First-principles data

Q: What does rev-vdW-DF2//r2SCAN+rVV10 give for a neutral O atom on C's site in H-terminated 4H-SiC(11-20) (1.07 nm² supercell) (remark: r2SCAN+rVV10 missed its lab check; includes a rearrangement of the surface; other bonds change too; the dopant has lost some of that site's bonds)?
A: The E$_{seg}$(5→1), negative when segregation is favoured is -0.80 eV and the segregation energy from the fifth atomic layer to the second atomic layer (negative if favourable) is -0.54 eV.

Q: What does HSE06-D3(BJ)//r2SCAN+rVV10 give for a neutral N atom on Si's site in H-terminated 4H-SiC(11-20) (1.07 nm² surface cell) (remark: r2SCAN+rVV10 missed its lab check; includes a rearrangement of the surface; the dopant has lost some of that site's bonds)?
A: The E$_{seg}$ (atomic layer 5 → 1, negative = favorable) is -2.70 eV, the energy change on moving the solute from the fifth to the second atomic layer (negative if favourable) is -0.82 eV, the energy change on moving the solute from the fifth to the third atomic layer (negative if favourable) is -0.14 eV and the E$_{seg}$(5→4) (negative = favourable) is -0.07 eV.